* BAs [F-43m], anti-phase boundary on the (110) plane, after in-plane rigid-body translation from the ideal structure, 3% compressive strain normal to the plane, including work against the constant stress: LDA on r²SCAN geometries (remark: not checked against measurements) fault energy per unit area 302 mJ/m²
* H2O* + O* → 2 OH* on the Si-terminated NiSi2(111) surface: rev-vdW-DF2 (remark: this method missed its lab check) activation energy relative to the separately adsorbed reactants 0.00 eV
* gas-phase oxygen atom transfer reaction MoO2I2 + CO → MoOI2 + CO2: ωB97X-D3(BJ) Mo–O interatomic distance for the bond that reacts in the first reactant 1.66 Å, Mo-O Mayer BO (reacting bond, reactant 1) 2.01, q(Mo) (Hirshfeld, reactant 1) 0.75 e
* PO* → O* + P* on Si-terminated TiSi2(111) in the C54 structure: r²SCAN+rVV10//rev-vdW-DF2 (remark: the same calculation in rev-vdW-DF2 missed its lab check) energy barrier for the surface reaction from the adsorbed initial state 0.20 eV
* Pt5TlAs [P4/mmm], r2SCAN structure: HSE06 + Boltzmann transport with a constant relaxation time (remark: the same calculation in r2SCAN missed its lab check on Hall coefficients for a constant mean free path; a component's sign depends on the scattering that is assumed) weak-field ordinary Hall coefficient at 295 K with the magnetic field along the a axis 8.53 ×10⁻¹⁰ m³/C, 295 K low-field ordinary Hall coefficient (B along c, electrons negative, holes positive) 2.68 ×10⁻¹⁰ m³/C, ordinary RH at 295 K (low-field limit, directional average, negative if electron-like) 6.58 ×10⁻¹⁰ m³/C
* Ru on pristine free-standing 1L h-BN (single atom), transition state for permeation through the layer: r²SCAN+rVV10 (remark: the top is a crossing of two electronic states) energy cost of deforming the sheet 11.01 eV
* Cu [Fm-3m], pair of substitutional tantalum (replacing copper) and interstitial hydrogen atoms, separated by 3.21 Å, 3 host atoms adjacent to both, 6 Cu around H, 108-site supercell: r2SCAN meta-GGA (remark: not checked against measurements) binding energy of the complex (positive if association is favoured) -0.151 eV
* antipolar orthorhombic (Pbca) ZrO2 with Ge on 6.25% of the cation sites, clamped to the polar phase's (111) plane at 0% biaxial strain, in its own lowest orientation, one quasi-random Zr30Ge2O64 cell: HSE06 on r²SCAN+rVV10 geometries (remark: not checked against measurements) HOMO offset relative to the polar Pca2_1 film, with levels aligned at the anions 0.07 eV, conduction-band-minimum shift from the polar Pca21 film's value, anion-aligned -0.49 eV
* non-crystalline In–Ga–Zn oxide with [In]:[Ga]:[Zn] = 1:1:2, metal atom (of those within 4 Å) whose 1s level changes most at an O vacancy (charge +2): HSE06 ΔSCF on r²SCAN geometries (remark: not checked against measurements; a learned potential made the glass; most sites include a lasting rearrangement of the glass) 1σ width of the In 3d core-level shift (CLS) distribution for the 6 sites where that species is In 0.39 eV
* Cl/Si(001)-(2×1) with rebonded SB-type steps, reaction Si2H6(g) + Cl* → SiH3* + SiH3Cl(g) (exchange with a surface group; the two bonds swap partners) at a surface Si atom that is rebonded to a step, surface supercell of 4.73 nm²: r²SCAN+rVV10 (remark: other bonds change too; the product isn't quite the equation's) ZPE(separated products) − ZPE(separated reactants) 0.03 eV
* post-reactive complex for MoOF4 + Si(OSiH3)3 → MoOF3 + SiF(OSiH3)3 (gas phase), doublet; second reactant: a molecular model of an E′ centre, which is a threefold Si with an unpaired electron; surface modeled: silica: PW6B95-D3(BJ)//ωB97X-D3(BJ) (remark: not checked against measurements) 298 K enthalpy referenced to the isolated reactants -356.4 kJ/mol
* W(110) (clean surface), reaction MoCl5 → MoCl4* + Cl* at a full inhibitor layer of acetic acid (bound by AcOH → C2H3O2* + ½ H2; 7.4 per nm²), less one molecule per cell,, 1.48 nm² surface unit cell, gas-phase pressure of 10 Pa: transition-state theory on r²SCAN+rVV10 (remark: not checked against measurements; a product has no bond to the surface, and might desorb; each molecule is taken to wait as the bound ion; the adsorbed precursor is ionized, so this holds only at about one per cell; the inhibitors move aside, over an unknown barrier; the product can fall back, so it assumes a further step that takes 1 s; with estimated vibrations) log10 of the net turnover frequency in s⁻¹ at 250 °C, neglecting competing reactions -2.5, log10 of the net turnover frequency in s⁻¹ at 400 °C, neglecting competing reactions -2.1, log10 of the net turnover frequency in s⁻¹ at 550 °C, neglecting competing reactions -3.0
* gas-phase reaction PMe2(OSiMe3) → PMe2 + OSiMe3: a collision-limit estimate on ωB97M-V//PBE0-D3(BJ) (remark: not checked against measurements) log10 of an upper bound on the high-pressure rate constant in s⁻¹ at 200 °C -26.8, log10 of an upper bound on the high-pressure rate constant in s⁻¹ at 300 °C -18.7, log10 of an upper bound on the high-pressure rate constant in s⁻¹ at 400 °C -13.0
* amorphous oxide of In and Zn in the atomic ratio 1:3, O atom (bonded to 2 In and 2 Zn at 1.94 to 2.31 Å), quenched structure 3, no defects: LAK on r²SCAN geometries (remark: such values missed their lab check; a learned potential made the glass) C_Q (e²qQ/h) of ¹⁷O 3.31 MHz
* amorphous SiO2 surface bearing 4.1 OH groups per nm², reaction O-[C8H11O2Si]* + HfCl4 → O-HfCl3* + [C8H11O2Si]Cl at a full inhibitor layer of trimethoxy(phenyl)silane (bound by SiPh(OMe)3 + H* → SiC8H11O2* + CH4O; 2.1 per nm²), supercell area of 1.45 nm²: r²SCAN+rVV10 (remark: one patch of a glass that a learned potential made; the slab has a lower form) reacting Si-Cl distance at the transition state 2.26 Å, reacting Hf-O distance at the transition state 2.12 Å, reacting Si-O distance at the transition state 2.10 Å, reacting Hf-Cl distance at the transition state 2.67 Å
* amorphous oxide of In and Zn in the atomic ratio 1:1, H on metal at an O vacancy holding two H (charge 0): HSE06 on r²SCAN geometries (remark: such values missed their lab check, which had only other elements; a learned potential made the glass; some sites include a lasting rearrangement of the glass) mean magnitude of the ²H quadrupolar coupling constant C_Q over 8 sites 0.061 MHz, smallest ²H NMR quadrupolar coupling magnitude C_Q in a set of 8 sites 0.041 MHz, ²H C_Q magnitude (max. of 8 sites) 0.094 MHz, ²H C_Q magnitude std. dev. (1σ, 8 sites) 0.016 MHz